Calculated properties

Compound & Case & Functional & Remark & Zero-field splitting D (spin-spin part only) [MHz] & Size of the zero-field splitting E (spin-spin part only) [MHz] \\
\hline
AlN (aluminium nitride) & Ga$_{\mathrm{Al}}$-N$_{\mathrm{i}}$ complex, q = +1, S = 1, approx. Cs point group & r2SCAN on HSE06 geometries & such values missed their lab check; not corrected for spin contamination; values under 150 MHz may be the supercell's & 19104 & 55 \\
corundum (aluminum(III) oxide) & C$_{\mathrm{O}}$-Y$_{\mathrm{Al}}$ complex, q = 0, S = 1, approximate C1 symmetry & PBEsol on HSE06 geometries & such values missed their lab check; not corrected for spin contamination; values under 150 MHz may be the supercell's & 18748 & 106 \\
baddeleyite (zirconium(IV) oxide) & N$_{\mathrm{O}}$-N$_{\mathrm{O}}$ complex, charge +2, spin 1, on the O site with 3 Zr at a mean 2.09 Å and the O site with 3 Zr at a mean 2.09 Å, about C1 symmetry & HSE06 & such values missed their lab check; the ground state is unsure; not corrected for spin contamination; values under 150 MHz may be the supercell's & 17696 & 65 \\
cubic diamond (carbon) & Be$_{\mathrm{C}}$, q = 0, S = 1, approx. Cs point group & HSE06 & such values missed their lab check; not corrected for spin contamination; D's sign means little & 2327 & 720 \\